Simulation summary

- NaNiAsO$_{4}$ (R-3): DFT-PBEsol net moment 0.00 μB per atom